First-principles data

1. WO3 on W(110): rev-vdW-DF2 shortest bond between an W atom of the adsorbate and an W atom of the surface 2.58 Å, d(O_ads–W_surf), shortest 1.97 Å, longest W–O bond in the adsorbed species 1.93 Å